We ran rev-vdW-DF2//r²SCAN+rVV10 on the reaction O-H* + MoO2Cl2 → O-MoO2Cl* + HCl at a full inhibitor layer of benzoic acid (bound by PhCOOH + OH* → C7H5O2* + H2O; 3.4 per nm²), less one molecule per cell, on non-crystalline SiO2 with 4.1 surface OH groups per square nanometer (simulation cell cross-section 1.45 nm²) (remark: not checked against measurements; one patch of a glass that a learned potential made; the slab has a lower form) and found that its transition-state energy referenced to the reactants at infinite separation is 0.24 eV, its surface reaction barrier starting from the adsorbed state is 1.03 eV, its reaction energy from the separated reactants to the adsorbed products is 0.08 eV and its energy of the separated products relative to the separated reactants is 0.13 eV.
When the reaction MoOCl4 → MoOCl3* + Cl* (opening one of the surface's Si-Si bonds) on Si(100)-2×1:H, with a single H on every dimer atom (simulation cell cross-section 1.18 nm²) is calculated with rev-vdW-DF2//r²SCAN+rVV10 (remark: r2SCAN+rVV10 missed its lab check on barriers; a higher saddle may lie on the way; a spin crossing wasn't calculated; an unconfirmed saddle; its electronic state is in doubt; the path was followed in a higher electronic state), the transition-state energy referenced to the reactants at infinite separation is 0.37 eV.
When the reaction Ru(tmm)(CO)3 → C7H5O3Ru* + H* (by C-H scission, and then H2O leaves to the gas; Ru(tmm)(CO)3 = tricarbonyl(trimethylenemethane)ruthenium) at a full inhibitor layer of aniline (bound by aniline + OH* → C6H6N* + H2O; 3.6 per nm²), less one molecule per cell, on native oxide of Co metal (wurtzite CoO(0001) model, 5.7 bridging OH groups per nm²) (cell footprint 1.40 nm², gas pressure set to 10 Pa) is calculated with transition-state theory on r²SCAN+rVV10 (remark: not checked against measurements; an unconfirmed saddle; other bonds change too; with estimated vibrations), the log10 of the backward rate constant (s⁻¹) at 250 °C is 12.5.
We ran transition-state theory on r²SCAN+rVV10 on tetrakis(dimethylamido)hafnium adsorbed on a full inhibitor layer of 1-octanethiol (bound by OctSH + OH* → C8H17S* + H2O; 4.2 per nm²) on non-crystalline HfO2 with 6.7 surface OH groups per square nanometer (cell footprint 1.19 nm², gas pressure set to 10 Pa) (remark: not checked against measurements; one patch of a glass that a learned potential made; with estimated vibrations) and found that its log₁₀ of the equilibrium fractional surface coverage of the undissociated molecule at 250 °C, reactions excluded is -9.7.
We ran transition-state theory on rev-vdW-DF2//r²SCAN+rVV10 on the reaction LaCp3 → C15H14La* + H* (by C-H scission, with the H going to the surface's N; LaCp3 = tris(cyclopentadienyl)lanthanum) on clean TiN(100) surface (cell footprint 1.16 nm², gas pressure set to 10 Pa) (remark: this method missed its lab check on sticking probabilities; with estimated vibrations) and found that its log10 of the surface reaction rate constant relative to the adsorbed state, k in s⁻¹, T = 250 °C is 7.5.
We ran r²SCAN+rVV10 on the reaction Ru(tmm)(CO)3 → Ru(tmm)(CO)2* + CO* (Ru(tmm)(CO)3 = tricarbonyl(trimethylenemethane)ruthenium) at a full inhibitor layer of butanethiol (bound by BuSH → C4H9S* + H*; 2.5 per nm²), less one molecule per cell, on bare TiC(100) (1.21 nm² cell) and found that its shorter of the two reacting Ru-C distances at the TS is 2.40 Å, its longer reacting Ru-C distance at the transition state is 2.41 Å and its C–Ti distance of the forming or breaking bond in the activated complex is 2.20 Å.
When the reaction C8H11O3Si* + H2 → C8H12O3Si + H* at a full inhibitor layer of trimethoxy(phenyl)silane (bound by SiPh(OMe)3 + H* → SiC8H11O2* + CH4O; 1.8 per nm²) on amorphous Al2O3 with 7.2 OH per nm² (1.11 nm² cell) is calculated with rev-vdW-DF2//r²SCAN+rVV10 (remark: r2SCAN+rVV10 missed its lab check on layers' densities and losses; crowded by its periodic images; one patch of a glass that a learned potential made; the slab has a lower form), the surface reaction barrier starting from the adsorbed state is 1.86 eV and the transition-state energy referenced to the reactants at infinite separation is 1.78 eV.
When the reaction Ru(tmm)(CO)3 → C7H5O3Ru* + H* (by C-H scission; Ru(tmm)(CO)3 = tricarbonyl(trimethylenemethane)ruthenium) at a full inhibitor layer of (tert-butyl)(dimethylamino)dimethylsilane (bound by SiMe2(tBu)(NMe2) → SiC8H20N* + ½ H2; 1.9 per nm²) on clean Ru(0001) (cell footprint 1.57 nm², gas pressure set to 10 Pa) is calculated with transition-state theory on r²SCAN+rVV10 (remark: not checked against measurements; an unconfirmed saddle; the inhibitors move aside, over an unknown barrier; with estimated vibrations), the Arrhenius Ea of the reaction from the adsorbed state at 250 °C is 1.24 eV, the lg(A/s⁻¹) for the forward reaction of the adsorbed reactant, T = 250 °C is 12.5, the log10 of the surface reaction rate constant relative to the adsorbed state, k in s⁻¹, T = 250 °C is 0.5, the log10 of the backward rate constant (s⁻¹) at 250 °C is 2.8 and the log10 of the reactive uptake coefficient at 250 °C is -12.1.